Computed values

Crystal & Symmetry & Case & Theory & Remark & Axial ⁹¹Zr hyperfine coupling b (A∥ = a + 2b) [MHz] \\
\hline
Hf1 O4 Zr1 & Pc & vacancy-Si pair (VO–SiHf), polar orthorhombic phase, Hf and Zr in alternate (001) planes, charge +1, spin 1/2, on the O site with 2 Hf and 2 Zr at a mean 2.19 Å, about C1 symmetry, nucleus: Zr with 6 O at 2.04 to 2.26 Å, 3.49 Å from the atom with the most spin & r2SCAN on HSE06 geometries & hardly checked against measurements for such a metal; this charge is never the stable one; the orbital term is left out, and may be large; the isotropic part lacks core polarization; in a test radical the isotropic part was over 25% off the all-electron value & -12.8 \\
monoclinic ZrO2 & P21/c & Hf on Zr's site next to La on Zr's site, charge 0, spin 1/2, about C1 symmetry, nucleus: Zr with 7 O at 2.01 to 2.35 Å, 2.12 Å from the atom with the most spin & HSE06 hybrid DFT & a lower, rearranged state exists; the isotropic part lacks core polarization & -0.96 \\
alpha-quartz SiO2 & - & Zr-B pair (ZrSi–BSi), charge 0, spin 1/2, about C1 symmetry, nucleus: Zr with 5 O at 1.91 to 2.84 Å, part of the defect, 2.06 Å from the atom with the most spin & r2SCAN on HSE06 geometries & the isotropic part lacks core polarization; in a test radical the isotropic part was over 25% off the all-electron value & -5.29 \\
HfO2 & Pca21 & N on O's site next to Zr on Hf's site, charge 0, spin 1/2, on the O site with 3 Hf at a mean 2.10 Å, about C1 symmetry, nucleus: Zr with 6 O at 2.04 to 2.24 Å and 1 N at 2.19 Å, part of the defect, 2.19 Å from the atom with the most spin & DD-PBE0 on HSE06 geometries & the electron may be partly the host's own; the isotropic part lacks core polarization & -0.77 \\
O4 Si1 Zr1 & I41/amd & H-La pair (H_i–La_Zr), charge +1, spin 1/2, about C1 symmetry, nucleus: Zr with 8 O at 2.06 to 2.30 Å, 2.22 Å from the atom with the most spin & PBEsol on HSE06 geometries & this charge is never the stable one; the isotropic part lacks core polarization & 0.34 \\
alpha-Al2O3 & R-3c & Zr-C pair (ZrAl–CAl), charge -1, spin 1/2, about C1 symmetry, nucleus: Zr with 7 O at 1.91 to 2.82 Å and 1 C at 2.24 Å, part of the defect, 2.24 Å from the atom with the most spin & PBEsol on HSE06 geometries & this charge is never the stable one; the isotropic part lacks core polarization & -8.37 \\
wurtzite AlN & P63mc & Zr-Be pair (ZrAl–BeAl), charge +1, spin 1/2, about C1 symmetry, nucleus: Zr with 5 N at 2.02 to 2.90 Å, part of the defect, 3.79 Å from the atom with the most spin & DD-PBE0 on HSE06 geometries & the isotropic part lacks core polarization & -0.21 \\